Computed values

rev-vdW-DF2 run on the reaction SiBr2I* → SiBrI* + Br* on Si-terminated C54-TiSi2(111) finished: Si-Br distance in the transition state (breaking bond) = 3.02 Å, magnitude of the transition state's imaginary frequency (rigid slab) = 37 cm-1, net Bader charge on the adsorbate in the transition state = -0.72 e, zero-point correction to the forward barrier = -0.01 eV